First-principles data

Q: What does RPBE//rev-vdW-DF2 give for the reaction Ni(CH2CHCH2)(Cp)* → Ni(cyclo[CCHCHCHCH])(CH2CHCH2)* + H* on Al/Ni-terminated NiAl(110) precovered with 2.1 CH3CH(CH2)CH3 per nm² (0.94 nm² cell) (remark: the reactant is unbound in this method, so this means little)?
A: The forward activation barrier from the adsorbed reactant is 1.46 eV.

Task: estimate the rev-vdW-DF2 result for the reaction AlCl3* → AlCl2* + Cl* on Al-terminated RuAl(100) precovered with 1.9 tmm per nm² (1.07 nm² cell, tmm: trimethylenemethane) (remark: this method missed its lab check on clean surfaces' barriers; the saddle has no imaginary mode on a rigid slab; the saddle is mainly another motion than the bond's breaking).
Answer: forward activation barrier from the adsorbed reactant 1.06 eV and transition-state energy referenced to the vapor-phase reactant -1.52 eV

Task: estimate the rev-vdW-DF2 result for the reaction H2O2* → 2 OH* on Ir(111) precovered with 1.9 hfac per nm² (1.61 nm² cell, hfac: hexafluoroacetylacetonate) (remark: this method missed its lab check on clean surfaces' barriers; an adsorbed state may be short-lived; the saddle has no imaginary mode on a rigid slab; the saddle is mainly another motion than the bond's breaking).
Answer: forward activation barrier from the adsorbed reactant 0.01 eV

Task: estimate the r²SCAN+rVV10//rev-vdW-DF2 result for CH3CH2OH* → CH3CH2O* + H* on Mo(110) precovered with 5.3 I/nm² (lateral cell area: 1.12 nm²) (remark: the same calculation in rev-vdW-DF2 missed its lab check on clean surfaces' barriers; the layer rearranges into a higher form than its reference, and a lower one may exist).
Answer: forward activation barrier from the adsorbed reactant 0.54 eV, reverse activation energy relative to the separately adsorbed products 1.63 eV and transition-state energy relative to that on the clean surface, both referenced to the gas phase 0.39 eV